DFT results

Crystal, Case, Theory, Remark, "Solute segregation energy, referenced to a substitutional site in bulk CuAl2 (negative values favour segregation) [eV]"
Zn substituting for Al at the (101)[010] symmetric tilt grain boundary in θ-CuAl2, "substituting on the most open Al site, one solute atom per 0.92 nm²", r²SCAN, not checked against measurements; a lower structure of the clean boundary exists, -0.09